HSE06@PBE run on Mg3ZnO4 (space group P-43m), -0.5% biaxial strain in the (001) plane finished: computed smallest direct gap = 4.316 eV
DFT (LDA) run on Nb3V3Sn2 (space group R32), -0.8% biaxial strain in the (0001) plane finished: strain normal to the (0001) plane = 1.028 %
DFT-PBEsol run on YGa3 (space group Pm-3m) finished: density of states within about 0.2 eV of the Fermi level = 0.401 states/eV per atom, shear modulus (Hill average) = 44.96 GPa, Young's modulus (Hill average) = 112.9 GPa, elastic constant C11 = 135.4 GPa, elastic constant C12 = 47.66 GPa, elastic constant C44 = 45.72 GPa
PBE+D3(BJ) run on TaSnMo₂Se₈ (space group No. 187) finished: density of states within about 0.4 eV of the Fermi level = 0.372 states/eV per atom